Computed values

1. Pb3O4 in Pbam: r2SCAN meta-GGA rigidity modulus 24 GPa, Young's modulus (Y) 61 GPa
2. rhombohedral Ba<sub>4</sub>Bi<sub>3</sub>HgO<sub>12</sub> (barium bismuth mercury oxide) in #148: r2SCAN+rVV10, from the optical spectrum free-carrier plasma energy 2.25 eV